{"formula": "SnGe4C", "sg": "P3m1", "case": "Sb substituting for Sn, 1 in 4", "xc": "r²SCAN", "ΔE_sub [eV]": 0.11}
{"formula": "titanium dioxide(B)", "sg": "No. 12", "case": "(001) face, film 12.5 angstroms in thickness", "xc": "PET-OMat-S (machine-learned potential)", "surface energy σ [J m⁻²]": 0.39, "experimental value": "TiO2 (rutile, P42/mnm): mean surface energy = 2.2 J/m² (surface enthalpy)"}
{"formula": "ordered Sn₀.₂Si₀.₁Ge₀.₇C", "sg": "No. 5", "xc": "MACE-MPA-0 (machine-learned potential)", "average volume per atom [Å³ per atom]": 12.9}
{"formula": "Hf3ZrO8", "sg": "P-4m2", "case": "Bi substituting for Hf (site 1 of 2), 16.7% Bi", "xc": "mBJ", "calculated width of the largest electronic gap close to EF [eV]": 2.621, "calculated E_LUMO − E_HOMO [eV]": 0.000}
{"formula": "TiCd (100) surface", "sg": "No. 129", "case": "film 7.2 angstroms in thickness", "xc": "r²SCAN", "DOS within ~0.2 eV of EF [states/eV per atom]": 1.193}
{"formula": "W₃S₅Se", "sg": "No. 8", "case": "2D form, layer number N = 1", "xc": "HSE06", "remark": "doubtful", "electron affinity χ [eV]": 3.32}
{"formula": "ordered W₀.₅Mo₀.₅Se₂", "sg": "No. 12", "case": "2D form, layer number N = 1", "xc": "PBE+D3(BJ)", "electron affinity χ [eV]": 3.65}
{"formula": "monoclinic GaAlO₃ (100) surface", "case": "film 5.9 angstroms in thickness", "xc": "PBE0@PBE", "IP [eV]": 8.57}